Calculated properties

TaMnIr2 (I4/mmm) / r2SCAN / nearest neighbours (Mn–Ir): 2.72 Å / nearest neighbours (Ta–Ir): 2.72 Å